Compound; System; Method; Remark; Result
the 180° domain wall on (100) in polar orthorhombic (Pca21) ZrO2; with the tetragonal pattern reversed and the polar layers in register, strained across the polar axis by -3% along a and 0% along b; r2SCAN+rVV10; not checked against measurements; "domain wall formation energy (DWE) 167.2 mJ/m²; energy barrier for rigid translation of the entire wall by one step, O crossing the cation plane 34.4 mJ/m²; field that removes the barrier for the whole wall to move at 0 K (with oxygen crossing the cation plane) 3.7 MV/cm; polarization difference across the wall, with oxygen crossing the cation plane 131.9 μC cm⁻²; expansion normal to the domain wall -6 pm"
180° polarization domain wall on the (010) plane of orthorhombic Hf0.5Zr0.5O2 (space group No. 29, Pca2_1); with the tetragonal pattern reversed and the polar layers in register, which is locally Pbca, cations ordered in planes that alternate along c, at -3% biaxial strain across the polar axis; DFT-PBEsol; not checked against measurements; "domain wall formation energy (DWE) -79.2 mJ/m²; areal energy barrier for the whole domain wall to move by one step, oxygen not leaving its cation tetrahedron 379.9 mJ/m²; polarisation change across the wall, with oxygen remaining in its cation tetrahedron 127.9 μC cm⁻²"
180° domain wall parallel to (11-20) in BN (wurtzite, P6_3mc); inversion domain boundary of armchair type, -2% equibiaxial strain ⊥ c; HSE06 on r2SCAN+rVV10 geometries; not checked against measurements; "domain wall formation energy (DWE) 1036.9 mJ/m²; Peierls energy barrier for one-step translation of the whole domain wall 1055.9 mJ/m²"
(101) boundary between two Pca21 HfO2 domains whose polarizations differ by 90° and meet head to tail; a twin that exchanges a and c, by the operation (c,-b,a); r2SCAN+rVV10; not checked against measurements; "domain wall formation energy (DWE) 663.3 mJ/m²; areal energy barrier for the whole domain wall to move by one step, oxygen not leaving its cation tetrahedron 87.9 mJ/m²; electric field at which the rigid-wall migration barrier vanishes at 0 K, with oxygen staying inside its cation tetrahedron 10 MV/cm; polarisation change across the wall, with oxygen remaining in its cation tetrahedron 75.0 μC cm⁻²; expansion normal to the domain wall 3 pm"